Benchmark for LuCo4B4 (P42/nmc)

Lattice constant a. Calculations give 4.977 Å with PBE. Measurements give 4.998 Å (298 K).

Lattice constant c. Calculations give 6.913 Å with PBE. Experiment gives 6.947 Å (298 K).